First-principles data

- BeZn4SeTe4 (space group Imm2), (100) in-plane biaxial strain of +1.5%, no out-of-plane cell relaxation: r2SCAN meta-GGA (remark: without LO-TO splitting) maximum zone-center phonon frequency (no LO-TO splitting) 451 1/cm